formula	case	functional	remark	result
α-quartz SiO2(0001) with 9.7 geminal silanols per nm²	etch step (*O)2Si(OH)2 + H2O(g) → (*O)Si(OH)3 + *OH (H2O breaking the Si-O back bond, with a neighbouring group of the surface as the proton's relay), 1.44 nm² cell	r²SCAN+rVV10	charges from the smooth valence density	Bader charge of the reacting Si atom at the transition state 3.24 e
NH2/NH-terminated amorphous Si3N4 (4.3 NH2/nm², 4.3 NH/nm²)	reaction [CH3O3S]* + Hf(NMe2)4 → NMe2* + [CH3O3S]Hf(NMe2)3 (Hf(NMe2)4 = tetrakis(dimethylamido)hafnium) at a full inhibitor layer of methanesulfonic acid (bound by MeSO3H + NH2* → CH3SO3* + NH3; 3.4 per nm²), less one molecule per cell,, 1.16 nm² supercell	r²SCAN+rVV10	an unconfirmed saddle; one patch of a glass that a learned potential made; the slab has a lower form	Bader charge of the reacting Si atom at the transition state 3.11 e; Bader charge of the reacting O atom at the transition state -1.45 e; Bader charge of the reacting Hf atom at the transition state 2.53 e; Bader charge of the reacting N atom at the transition state -1.38 e